First-principles data

Q: What does HSE06 + SOC give for InAlAs (62.5% In)/InP, strained to In$_{0.5625}$Ga$_{0.4375}$As (001)?
A: The conduction band offset ΔE$_{c}$ (positive if lower in In$_{0.625}$Al$_{0.375}$As) is -0.048 eV, the valence band offset ΔE$_{v}$ (positive if lower in InP) is 0.268 eV, the calculated energy gap of In$_{0.625}$Al$_{0.375}$As is 1.145 eV and the calculated energy gap of InP is 1.365 eV.

Task: estimate the HSE06 + SOC result for InGaN (18.75% In)/AlGaN (81.25% Al), strained to GaN (0001).
Answer: conduction band offset ΔE$_{c}$ (positive if lower in In$_{0.1875}$Ga$_{0.8125}$N) 1.560 eV, calculated energy gap of In$_{0.1875}$Ga$_{0.8125}$N 2.385 eV and calculated energy gap of Al$_{0.8125}$Ga$_{0.1875}$N 4.669 eV

Task: estimate the HSE06 + SOC result for SiGe (40.625% Ge)/SiGe (62.5% Ge), strained to Si$_{0.75}$Ge$_{0.25}$ (001).
Answer: conduction band offset ΔE$_{c}$ (positive if lower in Si$_{0.59375}$Ge$_{0.40625}$) 0.090 eV, valence band offset ΔE$_{v}$ (positive if lower in Si$_{0.375}$Ge$_{0.625}$) -0.227 eV, calculated energy gap of Si$_{0.59375}$Ge$_{0.40625}$ 0.951 eV and calculated energy gap of Si$_{0.375}$Ge$_{0.625}$ 0.814 eV

Q: What does HSE06 + SOC give for GaAsP (18.75% P)/GaAsP (56.25% P), strained to GaAs (110)?
A: The conduction band offset ΔE$_{c}$ (positive if lower in GaAs$_{0.8125}$P$_{0.1875}$) is 0.109 eV, the valence band offset ΔE$_{v}$ (positive if lower in GaAs$_{0.4375}$P$_{0.5625}$) is 0.122 eV, the calculated energy gap of GaAs$_{0.8125}$P$_{0.1875}$ is 1.433 eV and the calculated energy gap of GaAs$_{0.4375}$P$_{0.5625}$ is 1.664 eV.

Q: What does a dielectric-dependent hybrid + SOC give for K$_{0.5}$Ag$_{0.5}$NbO$_{3}$/SrTiO$_{3}$, strained to SrTiO$_{3}$ (001) (remark: this method failed a lab check: barrier for electrons)?
A: The conduction band offset ΔE$_{c}$ (positive if lower in K$_{0.5}$Ag$_{0.5}$NbO$_{3}$) is 0.602 eV.

Q: What does a dielectric-dependent hybrid + SOC give for β-(Al$_{0.75}$In$_{0.25}$)$_{2}$O$_{3}$/β-(Al$_{0.375}$Ga$_{0.625}$)$_{2}$O$_{3}$, strained to β-Ga$_{2}$O$_{3}$ ($\bar{2}$01)?
A: The conduction band offset ΔE$_{c}$ (positive if lower in β-(Al0.75In0.25)2O3) is -0.417 eV, the calculated energy gap of β-(Al0.75In0.25)2O3 is 6.107 eV and the calculated energy gap of β-(Al0.375Ga0.625)2O3 is 5.731 eV.

Task: estimate the a dielectric-dependent hybrid + SOC result for β-AlIn$_{0.25}$Ga$_{0.75}$O$_{3}$/β-AlGaO$_{3}$, strained to β-Al$_{0.25}$Ga$_{1.75}$O$_{3}$ ($\bar{2}$01).
Answer: conduction band offset ΔE$_{c}$ (positive if lower in β-AlIn$_{0.25}$Ga$_{0.75}$O$_{3}$) 0.181 eV, calculated energy gap of β-AlIn$_{0.25}$Ga$_{0.75}$O$_{3}$ 5.776 eV and calculated energy gap of β-AlGaO$_{3}$ 6.143 eV

Q: What does HSE06 + SOC give for Si$_{0.3125}$Ge$_{0.625}$Sn$_{0.0625}$/Ge, strained to Ge (001)?
A: The conduction band offset ΔE$_{c}$ (positive if lower in Si$_{0.3125}$Ge$_{0.625}$Sn$_{0.0625}$) is 0.031 eV, the valence band offset ΔE$_{v}$ (positive if lower in Ge) is -0.128 eV, the calculated energy gap of Si$_{0.3125}$Ge$_{0.625}$Sn$_{0.0625}$ is 0.813 eV and the calculated energy gap of Ge is 0.716 eV.

Task: estimate the HSE06 + SOC result for ZnSe/HgZnS (12.5% Hg), strained to ZnSe (001).
Answer: conduction band offset ΔE$_{c}$ (positive if lower in ZnSe) -0.173 eV, valence band offset ΔE$_{v}$ (positive if lower in Hg$_{0.125}$Zn$_{0.875}$S) 0.341 eV, calculated energy gap of ZnSe 2.323 eV and calculated energy gap of Hg$_{0.125}$Zn$_{0.875}$S 2.492 eV

Task: estimate the a dielectric-dependent hybrid + SOC result for La$_{0.5}$Y$_{0.5}$Al$_{0.5}$Sc$_{0.5}$O$_{3}$/SrGeO$_{3}$, strained to SrTiO$_{3}$ (001) (remark: this method failed a lab check: barrier for electrons).
Answer: conduction band offset ΔE$_{c}$ (positive if lower in La$_{0.5}$Y$_{0.5}$Al$_{0.5}$Sc$_{0.5}$O$_{3}$) -4.370 eV

Q: What does HSE06 + SOC give for Si0.875Sn0.125/Si on Si0.5Ge0.5(001)?
A: The conduction band offset ΔE$_{c}$ (positive if lower in Si$_{0.875}$Sn$_{0.125}$) is -0.280 eV, the valence band offset ΔE$_{v}$ (positive if lower in Si) is 0.229 eV, the calculated energy gap of Si$_{0.875}$Sn$_{0.125}$ is 0.844 eV and the calculated energy gap of Si is 0.793 eV.

Task: estimate the HSE06 + SOC result for InAs/In$_{0.5625}$Al$_{0.4375}$As$_{0.75}$Sb$_{0.25}$, strained to GaSb (001).
Answer: conduction band offset ΔE$_{c}$ (positive if lower in InAs) 0.604 eV, valence band offset ΔE$_{v}$ (positive if lower in In$_{0.5625}$Al$_{0.4375}$As$_{0.75}$Sb$_{0.25}$) -0.051 eV, calculated energy gap of InAs 0.263 eV and calculated energy gap of In$_{0.5625}$Al$_{0.4375}$As$_{0.75}$Sb$_{0.25}$ 0.816 eV

Q: What does HSE06 + SOC give for Al0.5625Ga0.4375Sb/AlSb on InAs(001)?
A: The conduction band offset ΔE$_{c}$ (positive if lower in Al$_{0.5625}$Ga$_{0.4375}$Sb) is -0.005 eV, the valence band offset ΔE$_{v}$ (positive if lower in AlSb) is 0.201 eV, the calculated energy gap of Al$_{0.5625}$Ga$_{0.4375}$Sb is 1.224 eV and the calculated energy gap of AlSb is 1.419 eV.

Q: What does HSE06 + SOC give for AlAsSb (75% Sb)/In$_{0.625}$Ga$_{0.375}$As$_{0.6875}$Sb$_{0.3125}$, strained to GaSb (110)?
A: The conduction band offset ΔE$_{c}$ (positive if lower in AlAs$_{0.25}$Sb$_{0.75}$) is -1.140 eV, the valence band offset ΔE$_{v}$ (positive if lower in In$_{0.625}$Ga$_{0.375}$As$_{0.6875}$Sb$_{0.3125}$) is -0.198 eV, the calculated energy gap of AlAs$_{0.25}$Sb$_{0.75}$ is 1.462 eV and the calculated energy gap of In$_{0.625}$Ga$_{0.375}$As$_{0.6875}$Sb$_{0.3125}$ is 0.125 eV.

Task: estimate the HSE06 + SOC result for InGaAs (62.5% In)/GaAsSb (62.5% Sb), strained to InP (001).
Answer: conduction band offset ΔE$_{c}$ (positive if lower in In$_{0.625}$Ga$_{0.375}$As) 0.581 eV, valence band offset ΔE$_{v}$ (positive if lower in GaAs$_{0.375}$Sb$_{0.625}$) -0.470 eV, calculated energy gap of In$_{0.625}$Ga$_{0.375}$As 0.536 eV and calculated energy gap of GaAs$_{0.375}$Sb$_{0.625}$ 0.648 eV

Task: estimate the HSE06 + SOC result for Al$_{0.1875}$Ga$_{0.8125}$As$_{0.0625}$P$_{0.9375}$/AlP, strained to GaP (001).
Answer: conduction band offset ΔE$_{c}$ (positive if lower in Al$_{0.1875}$Ga$_{0.8125}$As$_{0.0625}$P$_{0.9375}$) -0.510 eV, valence band offset ΔE$_{v}$ (positive if lower in AlP) 0.544 eV, calculated energy gap of Al$_{0.1875}$Ga$_{0.8125}$As$_{0.0625}$P$_{0.9375}$ 2.170 eV and calculated energy gap of AlP 2.204 eV

Task: estimate the HSE06 + SOC result for GaAsSb (25% Sb)/InAlAs (50% In), strained to GaAs$_{0.625}$Sb$_{0.375}$ (110).
Answer: conduction band offset ΔE$_{c}$ (positive if lower in GaAs$_{0.75}$Sb$_{0.25}$) 0.286 eV, valence band offset ΔE$_{v}$ (positive if lower in In$_{0.5}$Al$_{0.5}$As) 0.501 eV, calculated energy gap of GaAs$_{0.75}$Sb$_{0.25}$ 0.694 eV and calculated energy gap of In$_{0.5}$Al$_{0.5}$As 1.482 eV

Task: estimate the HSE06 + SOC result for HgCdSe (37.5% Hg)/ZnTe, strained to ZnTe (001).
Answer: conduction band offset ΔE$_{c}$ (positive if lower in Hg$_{0.375}$Cd$_{0.625}$Se) 1.799 eV, valence band offset ΔE$_{v}$ (positive if lower in ZnTe) -0.507 eV, calculated energy gap of Hg$_{0.375}$Cd$_{0.625}$Se 0.698 eV and calculated energy gap of ZnTe 1.989 eV

Q: What does HSE06 + SOC give for In$_{0.5}$Ga$_{0.5}$P$_{0.875}$Sb$_{0.125}$/Zn$_{0.125}$Cd$_{0.875}$S$_{0.25}$Se$_{0.75}$, strained to Zn$_{0.25}$Mg$_{0.75}$Se (110) (remark: this method failed a lab check: barrier for electrons)?
A: The conduction band offset ΔE$_{c}$ (positive if lower in In$_{0.5}$Ga$_{0.5}$P$_{0.875}$Sb$_{0.125}$) is -0.204 eV.

Q: What does a dielectric-dependent hybrid + SOC give for β-(In$_{0.125}$Ga$_{0.875}$)$_{2}$O$_{3}$/β-Al$_{0.75}$In$_{0.5}$Ga$_{0.75}$O$_{3}$, strained to β-Al$_{0.75}$In$_{0.5}$Ga$_{0.75}$O$_{3}$ (001)?
A: The conduction band offset ΔE$_{c}$ (positive if lower in β-(In0.125Ga0.875)2O3) is 0.264 eV, the calculated energy gap of β-(In0.125Ga0.875)2O3 is 4.738 eV and the calculated energy gap of β-Al$_{0.75}$In$_{0.5}$Ga$_{0.75}$O$_{3}$ is 4.942 eV.

Task: estimate the a dielectric-dependent hybrid + SOC result for Ba$_{0.5}$Ca$_{0.5}$Zr$_{0.5}$Hf$_{0.5}$O$_{3}$/KTaO$_{3}$, strained to Ba$_{0.5}$Ca$_{0.5}$Zr$_{0.5}$Hf$_{0.5}$O$_{3}$ (001) (remark: this method failed a lab check: barrier for electrons).
Answer: conduction band offset ΔE$_{c}$ (positive if lower in Ba$_{0.5}$Ca$_{0.5}$Zr$_{0.5}$Hf$_{0.5}$O$_{3}$) -1.777 eV

Q: What does a dielectric-dependent hybrid + SOC give for La$_{0.5}$Bi$_{0.5}$Al$_{0.5}$Lu$_{0.5}$O$_{3}$/KTa$_{0.75}$Nb$_{0.25}$O$_{3}$, strained to SrTiO$_{3}$ (001) (remark: this method failed a lab check: barrier for electrons)?
A: The conduction band offset ΔE$_{c}$ (positive if lower in La$_{0.5}$Bi$_{0.5}$Al$_{0.5}$Lu$_{0.5}$O$_{3}$) is -1.284 eV.

Q: What does HSE06 + SOC give for InAlAs (25% In)/InAlP (75% In), strained to InP (110)?
A: The conduction band offset ΔE$_{c}$ (positive if lower in In$_{0.25}$Al$_{0.75}$As) is -0.250 eV, the valence band offset ΔE$_{v}$ (positive if lower in In$_{0.75}$Al$_{0.25}$P) is 0.205 eV, the calculated energy gap of In$_{0.25}$Al$_{0.75}$As is 1.713 eV and the calculated energy gap of In$_{0.75}$Al$_{0.25}$P is 1.668 eV.

Q: What does HSE06 + SOC give for Al$_{0.1875}$Ga$_{0.8125}$As$_{0.4375}$P$_{0.5625}$/InGaP (43.75% In), strained to GaAs (001)?
A: The conduction band offset ΔE$_{c}$ (positive if lower in Al$_{0.1875}$Ga$_{0.8125}$As$_{0.4375}$P$_{0.5625}$) is -0.015 eV, the valence band offset ΔE$_{v}$ (positive if lower in In$_{0.4375}$Ga$_{0.5625}$P) is 0.192 eV, the calculated energy gap of Al$_{0.1875}$Ga$_{0.8125}$As$_{0.4375}$P$_{0.5625}$ is 1.778 eV and the calculated energy gap of In$_{0.4375}$Ga$_{0.5625}$P is 1.955 eV.